First-principles data

an interfacial N dangling bond backed by two Si and one Ga, with H added, in Si3N4 on the polar faces of Al0.25Ga0.75N (interface 1, a-Si3N4 on the metal face of Al0.25Ga0.75N(0001), 1.1 Å into the Si3N4) was studied in TASK (remark: one site in one model; one charge is only metastable; the glass itself may hold the carrier; a lower structure may be missing; the carrier is trapped on other atoms nearby; the same calculation in HSE06 missed its lab check), where its transition level above valence band of Al0.25Ga0.75N (+1/0) equals 0.31 eV.
the transition state of the gas-phase abstraction MoO2(acac)2 + OH → MoO2(CH3C(O)CHC(CH2)O)(acac) + H2O (doublet path; acac: acetylacetonate) was studied in ωB97X-D3(BJ), where its magnitude of the imaginary frequency equals 1262 cm-1, its total Hirshfeld charge on the first reactant's atoms equals 0.11 e and its net spin population on the first reactant's atoms equals 0.36.
An O atom (bonded to 1 In, 1 Ga and 1 Zn; 3.43 Å from the defect) at an O vacancy holding one H (charge -1; as H on metal; the missing O was bonded to 2 Ga and 2 Zn; nearest metals Ga at 1.6 Å, Zn at 1.7 Å, Zn at 2.0 Å, Ga at 2.5 Å and Zn at 3.4 Å) in amorphous phase of InGaZnO4 (3 K/ps quench) was studied in r2SCAN (remark: not checked against measurements; a learned potential made the glass; it may ionize in a larger cell; metals trap two of the electrons, and in HSE06 such forms are almost never as stable as charge +1; without the cell's charged background, about 0.2 eV higher per unit of positive charge; with the core hole its sign may differ), where its initial-state O 1s binding-energy shift (relative to its element's mean in the defect-free film) equals -0.12 eV and its initial-state O 1s binding-energy shift (relative to the same atom without the defect) equals -0.10 eV.
Within r2SCAN+rVV10, adsorption structure of CO2 on bare, non-hydroxylated β-Si3N4(0001) (non-dissociative adsorption, θ = 0.67 nm⁻²) (remark: the surface is metastable, as it has a lower form) is found to have a net Bader charge on the adsorbate of -0.62 e and a vacuum level shift on adsorption of -0.01 eV.
The Hf-Ge pair (Hf_{Y}–Ge_{Y}) in cubic Y2O3 in Ia-3, No. 206 (charge -1, spin 1/2, on the Y site with 6 O at a mean 2.28 Å and the Y site with 6 O at a mean 2.28 Å, about C1 symmetry, nucleus: O with 3 Y at 2.18 to 2.24 Å, 2.95 Å from the atom with the most spin) was studied in PBEsol on HSE06 geometries, where its isotropic ¹⁷O hyperfine coupling a equals -8.70 MHz, its axial ¹⁷O hyperfine coupling b (A∥ = a + 2b) equals -2.59 MHz, its quadrupole coupling eQVzz/h of ¹⁷O equals -0.85 MHz and its net spin on the atom (in its Voronoi cell) equals 0.024 electrons.
Migration of the C_{O}–V_{O} pair in wurtzite BeO in P63mc, No. 186 (path: the lowest for long-range travel within one plane, charge -2) was studied in HSE06 (remark: a rival form or path lies close; not checked against measurements), where its lowest principal value of the saddle's elastic dipole less the ground state's orientation average (positive if it expands the crystal) equals 0.6 eV, its middle principal value of the saddle's elastic dipole less the ground state's orientation average (positive if it expands the crystal) equals 9.6 eV and its highest principal value of the saddle's elastic dipole less the ground state's orientation average (positive if it expands the crystal) equals 17.3 eV.
Within rev-vdW-DF2, CH3CH2O adsorbed on the (111) surface of Rh precovered with 2.5 Me-amd per nm² (1.57 nm² cell, Me-amd: N,N'-dimethylacetamidinate) (remark: this method missed its lab check on clean surfaces) is found to have a formation energy (against CH4(g), H2O(g) and H2(g)) of 1.25 eV.
A Ga atom (bonded to 3 N at 1.95 to 2.00 Å; 1.9 Å from the defect's centre; 4.1 Å into the GaN from the interface at the N face (000-1) of GaN) at an N vacancy (charge 0; spin moment 1 μB; 3.6 Å into the GaN from the interface at the N face (000-1) of GaN) in a stack of Al0.25Ga0.75N grown pseudomorphically on GaN(0001) was studied in HSE06 ΔSCF (remark: atoms' shifts narrowly missed their lab check; one small model of the interface; the alloy is an ordered stand-in; the mean of any spin-split line; includes a move of the unpaired electrons, which photoemission may not show), where its core-level Ga 2p binding-energy shift (relative to the mean line inside the GaN without the defect) equals -0.24 eV.
Interstitial Sb (Sb_{i}) in α-quartz GeO2 (in the most stable geometry along its diffusion pathway) was studied in HSE06 (remark: a rival form or path lies close; not checked against measurements), where its lowest principal value of the elastic dipole (positive if it expands the crystal) (charge +3, Fermi level at the valence band top) equals -1.0 eV, its middle principal value of the elastic dipole (positive if it expands the crystal) (charge +3, Fermi level at the valence band top) equals 2.6 eV and its highest principal value of the elastic dipole (positive if it expands the crystal) (charge +3, Fermi level at the valence band top) equals 9.8 eV.
C trapped at a vacancy of Zr in ZrB2 in P6/mmm (C next to 3 B, host B displaced off the lattice sites) was studied in RPBE on rescaled r2SCAN geometries (remark: not checked against measurements), where its binding energy of interstitial C to the vacancy (positive if they attract, without zero-point energy) equals 1.16 eV and its binding energy of interstitial C to the vacancy (positive if they attract, with zero-point energy from r2SCAN) equals 1.21 eV.
Within r2SCAN, N on O's site next to Zr on Ga's site in beta-Ga2O3 in C2/m (in its lowest form at each charge) (remark: the pair may not be bound; not checked against measurements) is found to have a relaxation volume (charge +1, Fermi level at the valence band top) of 10.2 Å³ and a relaxation volume (charge +1, Fermi level at the conduction band bottom) of 17.4 Å³.
Within r2SCAN+rVV10, the etch step *Ga + *NH2 + HF(g) → *Ga-F + NH3(g) (HF turning NH2 into NH3; once the site has reacted with 1 HF) on GaN(10-10) with all outermost Ga and N atoms singly capped by F and H respectively (periodic slab with a lateral area of 0.99 nm²) (remark: not checked against measurements; a higher saddle may lie on the way; the saddle covers only a later part of the step; the saddle covers only part of the step) is found to have a reverse barrier (from the adsorbed products) of 1.27 eV.